DFT (LDA) gives ScBi2Se4Cl (space group C2/m) (remark: doubtful: it includes the strain energy of another functional's geometry) a formation energy of -0.99 eV/atom.